First-principles data

With HSE06, we obtain for monoclinic CuAgSbO3 (space group #7) (pressure: 5 GPa) a lattice parameter along the a axis of 5.999 Å, a lattice constant b of 5.716 Å, a lattice parameter c of 10.32 Å, a D_calc of 7.395 g cm⁻³, an average nearest-neighbour interatomic distance of 1.987 Å and a shortest Sb nearest-neighbour distance of 1.916 Å.
With PBEsol+DMFT, we obtain for D88 Mn5Ge3 a maximum long-time d-shell magnetic moment in the paramagnetic phase of 2.837 Bohr magnetons and a highest instantaneous on-site magnetic moment of the d electrons of 3.174 Bohr magnetons.